When the loss of one F atom from adsorbed MoO₂F to the Mo(110) surface, leaving MoO₂* and F* is calculated with harmonic transition-state theory on optB88-vdW//rev-vdW-DF2 (remark: the same calculation in rev-vdW-DF2 missed its lab check on barriers), the log10 k_fwd (s⁻¹) at 200 °C is 5.4, the log10 k_fwd (s⁻¹) at 300 °C is 6.5, the log10 k_fwd (s⁻¹) at 400 °C is 7.3 and the log10(k_rev/s⁻¹) at 300 °C, per site at unit coverages is 7.7. When the loss of one H atom from adsorbed CH₂CHC(CCH)CHC to the Ru(10-15) surface, leaving CHCHC(CCH)CHC* and H* is calculated with harmonic transition-state theory on r2SCAN+rVV10//rev-vdW-DF2 (remark: the same calculation in rev-vdW-DF2 missed its lab check on barriers), the log10 k_fwd (s⁻¹) at 200 °C is 7.8, the log10 k_fwd (s⁻¹) at 300 °C is 8.7, the log10 k_fwd (s⁻¹) at 400 °C is 9.3 and the log10(k_rev/s⁻¹) at 300 °C, per site at unit coverages is 7.1.